{"formula": "wurtzite magnesium monosulfide (10-10) surface", "sg": "P63mc", "case": "10.5 Å thick", "xc": "LAK", "surface formation energy [J/m²]": 0.67}
{"formula": "InGaB6Sb8", "sg": "Amm2", "xc": "DFT-PBE", "mean interatomic distance between gallium and its 4 nearest neighbouring atoms [Å]": 2.615}
{"formula": "SiGe (010) surface", "sg": "Amm2", "case": "13.9-Å-thick slab passivated with hydrogen", "xc": "DFT (r2SCAN)", "remark": "doubtful: it includes the strain energy of another functional's geometry", "surface energy referenced to the bulk and molecular H2 [J/m²]": 0.223}
{"formula": "SrSO3", "sg": "P21/m", "case": "B substituting for S, 1 in 6", "xc": "DFT (r2SCAN)", "remark": "doubtful: it includes the strain energy of another functional's geometry", "substitution energy [eV]": -0.85}
{"formula": "Zn2Sn2Se3Te3", "sg": "Cm", "case": "sheet, 1 layer", "xc": "PET-OMAD-S (machine-learned potential)", "remark": "doubtful: it includes the strain energy of another functional's geometry", "heat of formation [eV/atom]": -0.20}
{"formula": "NbWSi4", "sg": "Cmmm", "case": "(100) surface, 4.6 Å film", "xc": "DFT-PBEsol", "work function [eV]": 4.36}
{"formula": "Mo2GeSi3 (010) surface", "sg": "Amm2", "case": "4.6 Å thick", "xc": "DFT-PBEsol", "surface formation energy [J/m²]": 2.21}
{"formula": "Ge2SiC", "sg": "Cm", "xc": "DFT-PBE", "mean density of states in a window of roughly ±0.4 eV centred on E_F [states/eV per atom]": 0.212}